crystal & symmetry & case & theory & remark & conduction band minimum below the vacuum level [eV] & experiment \\
\hline
rhombohedral ordered In₀.₅Ga₀.₅S & R3m, #160 & nanosheet, 1L nanosheet & r2SCAN+rVV10 & doubtful & 4.0 & - \\
rhombohedral MgHgSeTe(112̄0) surface & R3m, #160 & 4.4 Å thick film & DFT (r2SCAN) & - & 3.4 & - \\
As2Se3 & - & neutral Se-on-As antisite in a sheet, 30-atom cell & RPBE & doubtful & 4.1 & - \\
vacancy-ordered double perovskite Cs₂SnCl₆(111) surface & Fm3̄m, #225 & 17.9 Å thick film & DFT (r2SCAN) & - & 3.8 & - \\
SbBr3 & R-3 & sheet, 2 layers & r2SCAN+D3(BJ) & - & 3.9 & - \\
rhombohedral Sb₂Se₂Te & R3m, #160 & nanosheet, 2-layer-thick film & PBE+D3(BJ) & doubtful & 5.0 & - \\
ordered W₀.₅Mo₀.₅Se₂ & - & nanosheet & optB88-vdW & - & 5.3 & - \\
stishovite (SiO₂) & P4₂/mnm, #136 & (110) slab, 8.9 Å thick film & HSE06@PBE & - & 3.6 & SiO2 (amorphous): electron affinity = 0.9 eV (298 K) \\